[SCAN] ZrWSn2S8 in C2/m: DOS within ~0.4 eV of E_F = 0.353 states/eV per atom
[rev-vdW-DF2] TaSeS in R3m, R3m order with 40% unlike pairs: DOS within ~0.4 eV of E_F = 0.649 states/eV per atom, total energy with respect to the R3m configuration with 15% unlike-atom pairs = -9.653 meV per atom
[LDA] Hf8NiCu3 in #123: DOS within ~0.4 eV of E_F = 0.621 states/eV per atom
[PBEsol] TiWO4 in #12, lattice fixed to that of TiVO4: DOS within ~0.4 eV of E_F = 0.469 states/eV per atom
[r²SCAN] HfZrAg in #71: DOS within ~0.4 eV of E_F = 0.542 states/eV per atom, energy per atom referenced to the P4/mmm atomic arrangement = 3.941 meV per atom
[HSE06] ordered Hf0.25Zr0.25Ti1.5Ge in #38: DOS within ~0.4 eV of E_F = 0.751 states/eV per atom
[BEEF-vdW] ordered La4WTe2Se0.5S0.5 in #12: DOS within ~0.4 eV of E_F = 0.814 states/eV per atom
[MS0] Ba2LuWO6 in #123, ordered P4/mmm structure with 33% unlike-atom pairs: DOS within ~0.4 eV of E_F = 0.269 states/eV per atom